DFT results

Crystal; Symmetry; Case; experimental value; Theory; Remark; Result
NaCaMnF6; C2/c, no. 15; -; -; r²SCAN; -; magnetic moment per atom 0.4 μB/atom
Ca2CdH6; I4/mmm, no. 139; -; -; PET-OMAD-S (machine-learned potential); -; cell volume per atom 11 Å³ per atom
LiGaSTe; Pm, no. 6; -; -; GGA-PBE; doubtful: the cell's symmetry or starting geometry may have kept it from a lower structure; electronic DOS in a window of about ±0.2 eV centered on the Fermi energy 0.154 states/eV per atom
ThGa2; I41/amd, no. 141; (001) biaxial strain, ε∥ = +1.6%, ε⊥ = 0; -; MACE-MPA-0 (machine-learned potential); -; lowest Γ-point phonon frequency excluding acoustic modes (imaginary reported as negative) 52.07 cm⁻¹
MoSSe; -; sheet; -; HSE03; -; EA 3.9 eV
Y2InAs3; P-6m2, no. 187; -; -; GGA-PBE; -; calculated band gap 0.0 eV
WReS3Te; P3m1, no. 156; -; -; r²SCAN; -; electronic DOS in a window of about ±0.2 eV centered on the Fermi energy 0.410 states/eV per atom
Nb3Hf2C2N3; Imm2, no. 44; -; -; MACE-MPA-0 (machine-learned potential); -; "Hill shear modulus 78.14 GPa; polycrystalline Young's modulus (Hill) 215.1 GPa; polycrystalline Poisson's ratio ν (Hill average) 0.377; polycrystalline longitudinal sound velocity 6.223 km/s; vt (polycrystal) 2.770 km/s; θD from elastic constants 412.9 K"
LaLuS3; P21/m; -; -; GGA-PBE; -; "theoretical density 5.502 g/cm3; average nearest-neighbor distance ⟨dNN⟩ 2.737 Å; cell parameter a 6.887 Å; lattice parameter b 4.254 Å; c lattice constant 8.484 Å; mean radius of the first coordination shell around the sulfur site 2.791 Å"
CdZnO2; Pmc21, no. 26; Pm-ordered, unlike-pair fraction 67%; -; GGA-PBEsol; -; total-energy difference E − E(ordered P3m1) -38.44 meV/atom
In2NP; R3m, no. 160; -; -; WC; -; calculated band gap 0.0 eV
Ga4Se3S; P3m1, no. 156; P3m1-ordered, unlike-pair fraction 0%; -; PBE+D3(BJ); -; "theoretical density 4.812 g/cm3; average nearest-neighbor distance ⟨dNN⟩ 2.436 Å; cell parameter a 3.728 Å; c lattice constant 31.42 Å"
Pb2ZrTiO6; R3m, no. 160; -; -; RPBE; doubtful: it includes the strain energy of another functional's geometry; formation enthalpy -2.2 eV per atom
KLaTi2O6; P4/mmm, no. 123; (100) biaxial strain, ε∥ = +3%, ε⊥ = 0; -; GGA-PBE; -; calculated band gap 1.7 eV
TaAg; Cmmm, no. 65; -; -; EAM (force field); -; lowest Γ-point phonon frequency excluding acoustic modes (imaginary reported as negative) 44.81 cm⁻¹
ZnO; -; -; band gap 3.35 eV (300 K); PW91; -; calculated band gap 0.8 eV
W3VS8; Imm2, no. 44; ε_[100] = +1%, uniaxial; -; PBE+D3(BJ); -; "maximum distance from W to its first-shell neighbors 2.411 Å; average lateral strain -0.166 %"
Sr2VSnS6; P-3m1, no. 164; P = 1.5 GPa; -; PET-OMat-S (machine-learned potential); -; cell volume per atom 23 Å³ per atom
BPO4; I222, no. 23; ε = +3% along [100], all other strain components zero; -; PBE+D3(BJ); -; "E(ε) − E(0) 15.43 meV/atom; uniaxial stress (tension positive) 14.46 GPa"
CdZnS2; P-4m2, no. 115; constrained to the CdZnSe2 lattice; -; GW (G0W0 from PBEsol); -; calculated smallest direct gap 1.808 eV
Sn2SSe3; P-3m1; P-3m1 order with 12% unlike pairs; -; PBE+D3(BJ); -; formation enthalpy -0.4 eV per atom
PbGe; F-43m; +1.5% biaxial strain in the (110) plane; -; GGA-PBE; -; "theoretical density 6.849 g/cm3; average nearest-neighbor distance ⟨dNN⟩ 2.796 Å; smallest first-neighbour distance of lead 2.796 Å; maximum distance from Pb to its first-shell neighbors 2.812 Å; εzz (z normal to the (110) plane) -0.873 %"
L12 Ni3Au; -; -; -; MACE-MPA-0 (machine-learned potential); -; cell volume per atom 13 Å³ per atom
Pb2HfTiO6; Pmm2; -; -; GGA-PBE; -; calculated smallest direct gap 2.414 eV